In (space group Fm-3m), (001) surface, 9.2 Å film by DFT-PBE → density of states within about 0.2 eV of the Fermi level 0.419 states/eV per atom
V2CrFe(110) slab (space group P4/mmm), thickness t = 6.0 Å by DFT-PBEsol (remark: doubtful) → density of states within about 0.2 eV of the Fermi level 1.345 states/eV per atom
tungsten diphosphide(010) slab (space group Cmc2_1), thickness t = 5.6 Å by RPBE → density of states within about 0.2 eV of the Fermi level 0.736 states/eV per atom
NiCu3(11-20) slab (space group R-3m), thickness t = 6.2 Å by DFT-PBE (remark: doubtful: the cells may be in different spin or electronic states, so their differences needn't come from the stated change) → density of states within about 0.2 eV of the Fermi level 0.648 states/eV per atom
Ni3Sn2Sb2(001) slab (space group C2/m), thickness t = 5.0 Å by DFT-r2SCAN → density of states within about 0.2 eV of the Fermi level 0.556 states/eV per atom
TaVF(010) slab (space group Cm), thickness t = 7.6 Å by DFT (LDA) → density of states within about 0.2 eV of the Fermi level 0.663 states/eV per atom
MoGeSi(110) slab (space group I4mm), thickness t = 9.3 Å by optB88-vdW → density of states within about 0.2 eV of the Fermi level 0.561 states/eV per atom
rock-salt titanium carbide(110) slab, thickness t = 19.9 Å by DFT-PBEsol → density of states within about 0.2 eV of the Fermi level 0.266 states/eV per atom
TlGaSeTe (space group R3m), free-standing 2D crystal, 3-layer slab by PBE+D3(BJ) → density of states within about 0.2 eV of the Fermi level 0.092 states/eV per atom
Fe2CoNi(110) slab (space group P4/mmm), thickness t = 6.1 Å by DFT (LDA) → density of states within about 0.2 eV of the Fermi level 1.052 states/eV per atom, spin polarisation near the Fermi level -68.63 %, largest spin moment on one atom 2.783 μB
WMo2(001) slab (space group Fmmm), thickness t = 6.7 Å by WC → density of states within about 0.2 eV of the Fermi level 0.969 states/eV per atom
Li2Si(11-20) slab (space group R-3m), thickness t = 6.5 Å by PBE+D3(BJ) → density of states within about 0.2 eV of the Fermi level 0.239 states/eV per atom
Mo3Ag2(100) slab (space group C2/m), thickness t = 20.4 Å by DFT (LDA) → density of states within about 0.2 eV of the Fermi level 0.709 states/eV per atom
CoNiSi2(110) slab (space group Pmm2), thickness t = 4.3 Å by DFT-PBE → density of states within about 0.2 eV of the Fermi level 0.744 states/eV per atom, largest spin moment on one atom 0.000 μB
1T-TiSe2 (space group P-3m1) by r²SCAN+D3(BJ) → density of states within about 0.2 eV of the Fermi level 0.222 states/eV per atom, mean Fermi velocity 3.231 10⁵ m/s
HfTi2 (space group P-6m2) by PW91 → density of states within about 0.2 eV of the Fermi level 1.036 states/eV per atom